DFT results

[r2SCAN] low-density amorphous InGaZnO4 (4.75 g/cm³), O atom (bonded to 3 In and 1 Zn; 3.31 Å from the defect) at an O vacancy (charge 0; the missing O was bonded to 1 In, 1 Ga and 1 Zn; nearest metals In at 1.6 Å, Ga at 1.7 Å, Zn at 1.8 Å, In at 3.7 Å and Zn at 4.0 Å) (remark: such values missed their lab check; a learned potential made the glass; the sign means little, as η is near 1): ¹⁷O quadrupolar coupling constant C_Q = 2.31 MHz, asymmetry parameter η of the electric field gradient tensor = 0.96